Simulation summary

Crystal; Theory; Remark; Result
Σ57 (227)[1-10] symmetric tilt grain boundary in CsCl-type RhAl; DFT-r2SCAN; -; "nearest-neighbor Al-Al distance (shortest) 2.64 Å; minimum Al-Rh internuclear distance 2.40 Å; nearest-neighbor Rh-Rh distance (shortest) 2.58 Å"
the Σ9 (114)[1-10] symmetric tilt grain boundary in CsCl-type RuAl; DFT-r2SCAN; -; "nearest-neighbor Al-Al distance (shortest) 2.73 Å; minimum Al-Ru internuclear distance 2.41 Å; nearest-neighbor Ru-Ru distance (shortest) 2.56 Å"
CSL Σ=3 asymmetric tilt boundary in fcc Al, with (557̄) of one grain facing (1̄1̄3) of the other and a common [11̄0] tilt axis; DFT-r2SCAN; a lower structure may exist; nearest-neighbor Al-Al distance (shortest) 2.69 Å
the Σ3 (111)[1-10] symmetric tilt grain boundary in CsCl-type IrAl; DFT-r2SCAN; -; "nearest-neighbor Al-Al distance (shortest) 2.98 Å; minimum Al-Ir internuclear distance 2.50 Å; nearest-neighbor Ir-Ir distance (shortest) 2.58 Å"
Σ17 (223)[1-10] symmetric tilt grain boundary in CsCl-type NiAl; DFT-r2SCAN; -; "nearest-neighbor Al-Al distance (shortest) 2.65 Å; minimum Al-Ni internuclear distance 2.27 Å; nearest-neighbor Ni-Ni distance (shortest) 2.37 Å"